When the bcc Mo(110) / 3.6 C atoms per nm² / bcc Mo(110) junction (listed from the bottom up, close-packed rows parallel) is calculated with r2SCAN (remark: an idealized interface), the net Bader charge per area of the C is -5.5 e/nm².

We ran PBEsol on r2SCAN geometries on Fe_Cu at the ESF on the (111) plane in cubic Cu (space group Fm3̄m) (remark: not checked against measurements) and found that its segregation energy (on the site nearest the fault plane, negative if bound) is 0.004 eV.

When a vacancy of W beside O on Se's site in free-standing monolayer 2H-WSe2 is calculated with HSE06 (remark: a charge is only barely stable), the highest stable charge is 1 e and the lowest stable charge is -2 e.

When a single Ru adatom at an A step (with a square microfacet) of Rh(111) is calculated with transition-state theory on RPBE with PBEsol's prefactor (remark: the same calculation in r2SCAN+rVV10 missed its lab check on barriers; functionals disagree on its spin; the prefactor is assumed, and may be tenfold off), the rate per path of descending the step by exchange (25 °C) is 1e+09 s⁻¹, the rate per path of descending the step by exchange (100 °C) is 5.5e+09 s⁻¹, the rate per path of descending the step by exchange (250 °C) is 3.6e+10 s⁻¹ and the rate per path of descending the step by exchange (400 °C) is 1e+11 s⁻¹.

We ran r2SCAN + a wind-force scattering model on the jump of one matrix nickel atom into an adjacent vacant nickel site in cubic Ni₃Si (space group Pm3̄m) (2.45 Å jump with fractional vector 0.5, 0, 0.5) (remark: this method missed its lab check; may be far off, as the crystal has few carriers; rough, as the atom's moment jumps along the path; rough, as its electronic state may switch along the path; not relaxed in its magnetic state; its sign is often wrong in transition metals) and found that its electron-wind coefficient K, the wind's effective charge times the resistivity (negative if pushed along the electron flow) (current along the jump) is -61 μΩ cm.

We ran RPBE + harmonic transition-state theory on rescaled r2SCAN geometries and vibrations on migration of the carbon interstitial in cubic V (space group Im3̄m) (remark: the same calculation in r2SCAN missed its lab check on diffusivities; run without spin, though r2SCAN would give the crystal moments) and found that its log10 of the diffusivity in m²/s (100 °C) is -21.9, its log10 of the diffusivity in m²/s (400 °C) is -15.1, its log10 of the diffusivity in m²/s (800 °C) is -11.9, its activation energy of diffusion (Arrhenius slope at 400 °C) is 1.13 eV and its log10 of the diffusion prefactor D0 in m²/s (400 °C) is -6.6.

We ran HSE06 on P on Se's site in free-standing monolayer PdSe2 (pentagonal) (remark: such values missed their lab check) and found that its transition level above valence band (+1/0) is 0.15 eV, its transition level below conduction band (+1/0) is 2.06 eV, its transition level relative to the vacuum level (+1/0) is -5.82 eV, its transition level above valence band (0/-1) is 1.61 eV, its transition level below conduction band (0/-1) is 0.60 eV and its transition level relative to the vacuum level (0/-1) is -4.37 eV.

We ran optB88-vdW//rev-vdW-DF2 on the reaction NH2NH* → NH2N* + H* on Hf/N-terminated HfN(100) (remark: the same calculation in rev-vdW-DF2 missed its lab check; the program warned about an electronic state) and found that its activation barrier from the adsorbed reactant is 1.80 eV.

We ran transition-state theory on RPBE//r2SCAN+rVV10 on the etch step (*Si)(*SiH)2SiH + HF(g) + H2O(g) → (*Si)(*SiH)SiHF + *SiH2 + H2O(g) (HF breaking the Si-Si chain bond, with H2O as the proton's relay) on H-terminated Si(110) (one H per surface Si atom) (1.25 nm² cell) (remark: r2SCAN+rVV10 missed its lab check on barriers; a lower path may exist) and found that its log10 of the rate constant of crossing the barrier in s⁻¹ (from the adsorbed state, 25 °C) is -24.9.

When the jump of one solute Ga atom into a neighboring Nb vacancy in Nb (space group Im-3m) (2.86 Å jump with fractional vector 0.5, 0.5, 0.5) is calculated with RPBE + a wind-force scattering model (remark: the same calculation in r2SCAN missed its lab check; its sign is often wrong in transition metals), the electron-wind coefficient K, the wind's effective charge times the resistivity (negative if pushed along the electron flow) (current along the jump) is 64 μΩ cm.

When the V_Al-V_O complex in theta-Al₂O₃ (space group C2/m) (charge +2, spin 3/2, on the Al site with 4 O at a mean 1.77 Å and the O site with 3 Al at a mean 1.83 Å, about Cs symmetry, nucleus: O with 3 Al at 1.80 to 1.94 Å, 2.98 Å from the atom with the most spin, mean of 2 alike) is calculated with r2SCAN on HSE06 geometries (remark: the ground state is unsure; in a test radical the isotropic part was over 25% off the all-electron value), the isotropic ¹⁷O hyperfine coupling a is -21.2 MHz and the axial ¹⁷O hyperfine coupling b (A∥ = a + 2b) is -25.1 MHz.

We ran r2SCAN with semicore states on an O atom (bonded to 3 Ga at 1.90 to 1.95 Å) in a-Ga₂O₃ (defect-free, quenched sample 3) (remark: such values missed their lab check; a learned potential made the glass) and found that its quadrupole coupling C_Q of ¹⁷O is 5.71 MHz.

We ran ωB97M-V/C-PCM//B3LYP-D4 on aqueous Si-N bond scission in Si(NH₂)F₂-N(SiH₃)₂ (a cluster representing silicon nitride) by HF in the presence of H₃O⁺ (3 further explicit waters, etchant at 1 mol/L, its parts already together, associative path) (remark: this method missed its lab check; the change with temperature is unreliable; probably overstates the barrier, as another protonated group would leave first; ωB97M-V's Si-N barriers are far below those from measured etch rates) and found that its log10 of the Eyring rate per bond in s⁻¹ (80 °C, 1 mol/L of preassociated etchant) is 5.3.

We ran PBEsol on pseudomorphic Re on Au(100) (remark: the same calculation in r2SCAN+rVV10 missed its lab check on wetting) and found that its energy per atom to add monolayer 1 from the unstrained bulk metal (negative if it wets) is 2.66 eV, its energy per atom to add monolayer 2 from the unstrained bulk metal is -0.83 eV, its energy per atom to add monolayer 3 from the unstrained bulk metal is 0.66 eV, its change in surface energy from the first monolayer, against the bulk metal is 5.11 J/m², its binding energy per atom of the first monolayer against free atoms (positive if bound) is 6.13 eV and its energy per atom to bury the first monolayer under the substrate's top layer is -1.24 eV.

We ran RPBE//r2SCAN+rVV10 on a neutral O atom on C's site in H-covered 4H-SiC(000-1) (0.98 nm² cell) (remark: r2SCAN+rVV10 missed its lab check; includes a rearrangement of the surface; other bonds change too) and found that its segregation energy from the fifth atomic layer to the top atomic layer (negative if favourable) is -1.68 eV.

When an In atom (bonded to 5 O at 2.07 to 2.21 Å) in a-InGaZnO₄ (defect-free, quenched sample 1) is calculated with LAK on r2SCAN geometries (remark: such values missed their lab check, which had only other elements; a learned potential made the glass; the sign means little, as η is near 1), the quadrupole coupling C_Q of ¹¹⁵In is -164 MHz.

As measured, SiC (6H, P63mc) has a defect level above the valence band of 0.38 eV (for Be, acceptor, Hall analysis). When Be_Si in 4H-SiC (in its lowest form at each charge) is calculated with DD-r2SCAN (remark: the spin is unsure; not checked against measurements), the transition level above valence band (0/-1) is 0.56 eV, the pressure coefficient of the transition level's height above the valence band (0/-1) is 1 meV/GPa and the pressure coefficient of the transition level's depth below the conduction band (0/-1) is 2 meV/GPa.

When an O atom (bonded to 1 Ga and 3 Zn; 2.63 Å from the defect) at an O vacancy (charge 0; the missing O was bonded to 1 Ga and 3 Zn; nearest metals Zn at 2.1 Å, Zn at 2.1 Å, Zn at 2.5 Å, Ga at 2.6 Å and Ga at 3.1 Å) in In-Ga-Zn oxide (amorphous, 1:3:6 metal atomic ratio) is calculated with HSE06 on r2SCAN geometries (remark: such values missed their lab check; a learned potential made the glass), the quadrupole coupling C_Q of ¹⁷O is 4.47 MHz.

We ran r2SCAN on an O atom (bonded to 1 In and 2 Ga; 2.46 Å from the defect) at an O vacancy (charge +2; the missing O was bonded to 1 Ga and 2 Zn; nearest metals Zn at 2.0 Å, Ga at 2.1 Å, Zn at 2.3 Å, In at 3.5 Å and Ga at 3.6 Å) in In-Ga-Zn oxide (amorphous, 4:2:3 metal atomic ratio) (remark: such values missed their lab check; a learned potential made the glass) and found that its quadrupole coupling C_Q of ¹⁷O is 5.58 MHz and its field-gradient asymmetry η is 0.71.

When the gas-phase reaction HF + cyclo[OSiH2OSiH2] → HOSiH2OSiH2F (second reactant: a molecular model of a siloxane ring of two Si; surface modeled: silica) is calculated with transition-state theory with Eckart tunneling on PBE0-D3(BJ)//ωB97X-D3(BJ) (remark: not checked against measurements), the log10 of the rate constant in cm³ molecule⁻¹ s⁻¹ (100 °C, high-pressure limit) is -16.0, the log10 of the rate constant in cm³ molecule⁻¹ s⁻¹ (200 °C, high-pressure limit) is -15.3, the log10 of the rate constant in cm³ molecule⁻¹ s⁻¹ (300 °C, high-pressure limit) is -14.8 and the log10 of the rate constant in cm³ molecule⁻¹ s⁻¹ (400 °C, high-pressure limit) is -14.4.

We ran PBE0-D3(BJ) on r2SCAN+rVV10 geometries on one CO molecule in phosphosilicate glass with one P to eight Si (modelled as Si32P4O74) (at one cell's lowest site, centred 3.19 Å from the nearest atom of the undisturbed glass, closest contact C to O 3.13 Å) (remark: not checked against measurements; the glass is a bond-switching model) and found that its solution energy (from the free gas, negative if bound) is -0.35 eV.

When Na substituting for Ba at the 180° domain wall on (100) in tetragonal BaTiO₃ (with a and b clamped to SrTiO3, charge -1, defect at (0, 0, 0) of the non-polar parent's cell, one defect per 65 Å² of wall) is calculated with HSE06 on r2SCAN+rVV10 geometries (remark: not checked against measurements; the defect partly reverses its neighbours; uncorrected for its images' field, which can attract the wall), the binding energy to the wall (positive if they attract) is 0.000 eV and the size of its energy difference between the two domains is 0.000 eV.

We ran transition-state theory with Eckart tunneling on ωB97M-V//ωB97X-D3(BJ) on the vapor-phase conversion of MoO₂Br₂ and Zn(C₂H₅)₂ into MoO₂(C₂H₅)Br and Zn(C₂H₅)Br by exchange of ligands (remark: not checked against measurements) and found that its log10 of the reaction probability per collision (100 °C, high-pressure limit) is -7.5, its log10 of the reaction probability per collision (200 °C, high-pressure limit) is -7.3, its log10 of the reaction probability per collision (300 °C, high-pressure limit) is -7.2 and its log10 of the reaction probability per collision (400 °C, high-pressure limit) is -7.1.

We ran scalar-relativistic CCSD(T) on an isolated neutral He–Mg atom pair (lowest electronic state found, head-on collision, by centre-of-mass energy) (remark: not checked against measurements) and found that its distance of closest approach (at 1 eV) is 1.827 Å, its distance of closest approach (at 3 eV) is 1.355 Å, its distance of closest approach (at 10 eV) is 1.020 Å, its distance of closest approach (at 30 eV) is 0.767 Å, its distance of closest approach (at 100 eV) is 0.4969 Å and its distance of closest approach (at 300 eV) is 0.2864 Å.

When the threading screw (c-type) dislocation in GaN (space group P63mc) (Burgers vector [0001], line along [0001], core structure: double 6 ring, with bonds between like atoms, dipole array with cores 19 Å apart) is calculated with dielectric-dependent r2SCAN hybrid on r2SCAN geometries (remark: the same calculation in r2SCAN missed its lab check), the core energy above that of the lowest structure in r2SCAN is 0.023 eV/Å.

When the gas-phase dissociation CrCp⁺ → Cr + Cp⁺ is calculated with ωB97M-V//ωB97X-D3(BJ) (remark: not checked against measurements), the dissociation energy at 0 K is 4.56 eV.

We ran r2SCAN on orthorhombic IrLu₃ (space group Pnma) (r2SCAN structure, axes c < a < b) and found that its ballistic conductance per area (across the (001) plane) is 0.281 ×10¹⁵ S/m², its ballistic conductance per area (across the (100) plane) is 0.259 ×10¹⁵ S/m², its ballistic conductance per area (across the (010) plane) is 0.277 ×10¹⁵ S/m², its ballistic conductance per area (across the (110) plane) is 0.268 ×10¹⁵ S/m², its ballistic conductance per area (across the (101) plane) is 0.266 ×10¹⁵ S/m² and its ballistic conductance per area (across the (011) plane) is 0.282 ×10¹⁵ S/m².

We ran rev-vdW-DF2 on AlMe3 adsorbed on bare WC(0001), ending in W (coverage 1.14 per nm², reacted: split into AlC2H6 (on W) and CH3 (on W), 1 Al-C bond opened) (remark: the same calculation in r2SCAN+rVV10 missed its lab check; counts from the monomer, though the vapour can be largely dimers; other products may be lower) and found that its reactive adsorption energy from the gas (negative if exothermic) is -2.89 eV.

We ran r2SCAN+rVV10 on polar orthorhombic (Pca21) HfO2 with Ta on 3.12% of the cation sites and N on 1.56% of the anion sites (stress-free, one quasi-random Hf31TaO63N cell, uniform polarization reversal through the tetragonal structure) and found that its mean travel of the anions relative to the cations is 0.571 Å and its effective charge of an anion over its travel is -1.95 e.

We ran PBEsol ΔSCF on r2SCAN+rVV10 geometries on a C atom (bonded to 3 H and C; one of 6 alike) of gaseous tris(acetylacetonato)rhodium (Rh(acac)3) (isolated molecule) (remark: its lab check passed, but lacked some of these elements) and found that its core-level C 1s binding energy (from the vacuum level, calibrated to one measured line) is 290.35 eV and its core-level C 1s binding-energy shift (relative to C bonded to 4 H in gaseous CH4) is -0.49 eV.

When cyclo[C(CH)CCHCHCH] on the Si termination of IrSi(011) (axis setting b < a < c) is calculated with optB88-vdW//rev-vdW-DF2 (remark: the same calculation in rev-vdW-DF2 missed its lab check), the formation energy (against CH4(g) and H2(g)) is 6.91 eV.

We ran PBEsol on HSE06 geometries on V_Hf in ferroelectric orthorhombic HfO₂ (charge -1, spin 1/2, about C1 symmetry, nucleus: Hf with 7 O at 2.08 to 2.29 Å, 2.97 Å from the atom with the most spin) (remark: the state is in doubt; the electron may be partly the host's own; the isotropic part lacks core polarization) and found that its isotropic ¹⁷⁷Hf hyperfine coupling a is 27.2 MHz and its axial ¹⁷⁷Hf hyperfine coupling b (A∥ = a + 2b) is 4.43 MHz.